DFT results

| Formula | Symmetry | Functional | Remark | Hole effective mass mh* harmonically averaged over directions [m_e] |
|---|---|---|---|---|
| Rb2MgI3Cl | No. 71 | r²SCAN | doubtful | 1.852 |